crystal	system	functional	remark	E_m of the Re–vacancy complex on Mo sites, ∥ [1̄11] [eV]	E_m of the Re–vacancy complex on Mo sites, ∥ [11̄2] [eV]	migration energy of the Re interstitial or interstitialcy along [1̄11] [eV]	migration energy of the Re interstitial or interstitialcy along [11̄2] [eV]
Re diffusion along the coincidence interface of Mo(110) with β-Si3N4(0001)	matched at 15:2 surface cells, rotated by 19.5°, Si3N4 strained by 3.6% and 1.5%	GGA-PBEsol	the same calculation in r2SCAN missed its lab check; an idealized interface	2.98	2.98	4.93	4.54